CaGaTaO₅ [C2/c, monoclinic] by r2SCAN shifted to the HSE06 gap -> static refractive index n(0) 1.92, ion-clamped dielectric constant 3.67, n(589 nm) 1.95, zero-frequency electronic birefringence Δn(0) 0.009, Δn(589 nm) 0.014, reciprocal dispersive power 37